Simulation summary

Task: estimate the r2SCAN-D4//ωB97X-D3(BJ) result for the gas-phase dissociative electron attachment e⁻ + Ag(MeCp) → Ag + MeCp⁻ (remark: not checked against measurements).
Answer: thermochemical threshold energy at 0 K -0.13 eV